crystal  symmetry  functional  remark  result
MoCuP2  P6_3/mmc  DFT (r2SCAN)  -  volume-normalised absorption cross-section of a small spherical particle in water over 400–700 nm 11 μm²/μm³; volume-normalised absorption cross-section of a small spherical particle in water over 700–1350 nm 4.9 μm²/μm³
PtCu2Al6  Immm  DFT (r2SCAN)  -  volume-normalised absorption cross-section of a small spherical particle in water over 400–700 nm 23 μm²/μm³; volume-normalised absorption cross-section of a small spherical particle in water over 700–1350 nm 1.7 μm²/μm³
La2AgCuO2Se2  P-4m2  DFT (r2SCAN)  -  silver electric field gradient (V_zz) -1.06 ×10²¹ V/m²; electric field gradient asymmetry η at the silver nucleus 0.00; lanthanum electric field gradient (V_zz) 9.43 ×10²¹ V/m²; electric field gradient asymmetry η at the lanthanum nucleus 0.01; unsigned quadrupole coupling constant (QCC) of La 47.0 MHz; position of the highest-frequency peak in the lanthanum NQR spectrum 10.1 MHz
BaRuZn3  Pm-3m  DFT (r2SCAN)  -  first-neighbor distance r(Ru–Zn) 2.43 Å; first-neighbor distance r(Ba–Zn) 3.44 Å
NiPd5Zn6  Cmmm  DFT (r2SCAN)  metallic, and in good metals electrons carry most of the heat  B/G ratio 2.80; longitudinal sound velocity 4.88 km/s; transverse wave speed c_T 2.40 km/s; Debye velocity 2.70 km/s; θ_D 337 K; minimal lattice thermal conductivity (k_min) 0.95 W m⁻¹ K⁻¹
RaCdOSe  P6_3mc  r²SCAN+rVV10  -  unsigned quadrupole coupling constant (QCC) of O 4.33 MHz; position of the highest-frequency peak in the oxygen NQR spectrum 1.30 MHz; selenium electric field gradient (V_zz) -11.9 ×10²¹ V/m²; electric field gradient asymmetry η at the selenium nucleus 0.00
Sr2CaNpO6  P2_1/c  DFT (r2SCAN)  -  enthalpy of formation -3.3 eV/atom
Y2Ni2In  Cmmm  DFT (r2SCAN)  metallic, and in good metals electrons carry most of the heat  carrier thermal conductivity at 300 K according to the Wiedemann–Franz law 41 W m⁻¹ K⁻¹; B/G ratio 2.13; longitudinal sound velocity 4.51 km/s; transverse wave speed c_T 2.42 km/s; Debye velocity 2.71 km/s; θ_D 295 K; minimal lattice thermal conductivity (k_min) 0.70 W m⁻¹ K⁻¹
La3AgO  Pnma  r²SCAN+rVV10  -  average Bader charge of La 1.09 e; average Bader charge of Ag -1.80 e; average Bader charge of O -1.46 e
Ca4Zn3Al  R-3m  DFT (r2SCAN)  -  maximum ρλ over the transport axes 11.5 ×10⁻¹⁶ Ω m²
Rb2TlIrO4  I-4m2  DFT (r2SCAN)  -  enthalpy of formation -1.1 eV/atom
Bi6SnSe10  R-3m  r²SCAN+rVV10  -  electron effective mass 0.21 m_0
CuFeAlS4  P4_122  DFT (r2SCAN)  -  volume scaling exponent of the magnetic moment 1.65; bulk modulus 96.0 GPa
Zr2NiAs  Amm2  DFT (r2SCAN)  -  Zr 4d contribution to N(E_F) in states per eV per Zr atom 0.96; Ni 3d contribution to N(E_F) in states per eV per Ni atom 0.65; As 4s contribution to N(E_F) in states per eV per As atom 0.010; As 4p contribution to N(E_F) in states per eV per As atom 0.045
HfTi2NiPd3As4  Pm  DFT (r2SCAN)  -  unsigned quadrupole coupling constant (QCC) of Ni 3.61 MHz; position of the highest-frequency peak in the nickel NQR spectrum 1.96 MHz
IrBr3  C2/m  r²SCAN+rVV10  -  elastic constant C11 77.6 GPa; elastic constant C12 28.5 GPa; elastic constant C13 9.9 GPa; elastic constant C22 78.0 GPa; elastic constant C23 10.6 GPa; elastic constant C33 28.9 GPa